With HISS, we obtain for Co$_{3}$RuY$_{2}$ (#166) (remark: without LO-TO splitting) a top optical phonon of 272 cm⁻¹.

With HSE06+D3(BJ), we obtain for S$_{2}$Sb (#12) (biaxially strained by -1% in the (001) plane) (remark: without LO-TO splitting) a top optical phonon of 518 cm⁻¹.

With HSE06, we obtain for K$_{2}$Li$_{2}$O$_{4}$Pt (#12) (remark: without LO-TO splitting) a top optical phonon of 716 cm⁻¹.

With PBEsol, we obtain for N$_{2}$SiZn (#166) (remark: without LO-TO splitting) a top optical phonon of 722 cm⁻¹.

Calculations on Ge$_{2}$TaTi$_{2}$V (#115) with PET-MAD-S 1.6 (machine-learned potential) (remark: without LO-TO splitting) yield a top optical phonon of 287 cm⁻¹.

With PBEsol, we obtain for c-N$_{4}$Zr$_{3}$ (remark: without LO-TO splitting) a top optical phonon of 651 cm⁻¹.

Calculations on Hf$_{4}$Ru (#87) with r2SCAN (remark: without LO-TO splitting) yield a top optical phonon of 165 cm⁻¹.

Calculations on AlB2-type ZrB2 (P6/mmm) (+4.5% shear strain between [11-20] and [1-100]) with SOGGA (remark: without LO-TO splitting) yield a top optical phonon of 853 cm⁻¹.